DFT results

Crystal  Space group  expt.  Theory  Result
TiK2O3  Cmc21, no. 36  TiK2O3 (Cmcm): formation enthalpy = -1610 kJ/mol  r2SCANh  formation energy -2.6 eV/atom
HgTl2O2  C2/m, no. 12  -  an optimally tuned hybrid with spin-orbit coupling  computed E_gap 1.7 eV
GdMo4C4  I4/m  -  DFT-r2SCAN  formation energy -0.3 eV/atom
CdThSnBr8  I-4  -  optB86b-vdW  total magnetic moment per atom 0.0 Bohr magnetons per atom
Ca2LuTaO6  P21/c  -  r2SCAN+rVV10  formation energy -3.5 eV/atom
CrNaK2F6  Fm-3m, no. 225  -  r2SCAN with spin-orbit coupling in second variation  r2SCAN m_orb at the site with the largest local moment -0.025 μ_B
Na2HgC2O6  R-3, no. 148  -  DFT-HSE06  computed smallest direct gap 3.98 eV; crystallographic density Dx 4.59 g/cc; formation energy ΔEcp relative to the most competing phases 3 meV atom⁻¹
MoCrN2  R3m, no. 160  -  DFT-r2SCAN  total magnetic moment per atom 0.0 Bohr magnetons per atom